First-principles data

Compound	System	Functional	Remark	ΔΔE_TS (covered − clean, each vs. gas phase) [eV]
reaction Ru(PhEt)(chd)* + O* → Ru(cyclo[C(CH2CH2)CHCHCHCHCH])(chd)* + OH* on Ru(10-15) precovered with 5.9 O per nm²	1.69 nm² cell, PhEt: ethylbenzene, chd: 1,3-cyclohexadiene	RPBE//rev-vdW-DF2	the barrier may be far too high, as the path may not begin at the reactant's lowest pose; the layer rearranges into a higher form than its reference, and a lower one may exist; the search may have missed a lower arrangement of the layer; the clean surface was searched harder than the layer; the clean surface's cell may differ in width	4.02
elementary step SiH(CH3)3* → Si(CH3)3* + H* on Cl-covered Mo(110) with 8.0 preadsorbed Cl atoms per nm²	1.12 nm² cell	RPBE//rev-vdW-DF2	the layer rearranges into a higher form than its reference, and a lower one may exist; the clean surface's value is doubtful	1.15